Simulation summary

C (space group Fd-3m, no. 227), interstitial molybdenum (Mo_i), neutral
functional: HSE06
remark: from a small supercell, whose images affect the defect strongly
smallest eigenvalue of the on-site force-constant matrix of Mo: 61.0 eV/Å²
on-site force constant of Mo along the intermediate principal axis: 70.4 eV/Å²
on-site spring constant k_max of molybdenum in the direction of greatest stiffness: 81.8 eV/Å²

3C-SiC, molybdenum substituting for carbon (MoC), charge +2, Mo relaxed off the site
functional: r2SCAN
smallest eigenvalue of the on-site force-constant matrix of Mo: 17.2 eV/Å²
on-site force constant of Mo along the intermediate principal axis: 32.3 eV/Å²
on-site spring constant k_max of molybdenum in the direction of greatest stiffness: 32.3 eV/Å²